DFT results

* monoclinic scandium bismuth oxide (ScBi3O6) [#14], (010)-oriented surface, 6.2 Å film: r2SCAN surface energy 0.54 J/m2